Calculations on a two-dimensional structure of SnSSe (Cm, monoclinic) (2 layers) with PET-OMat-S+D3(BJ) (machine-learned potential) yield a cleavage energy Ecl of 0.35 J/m2.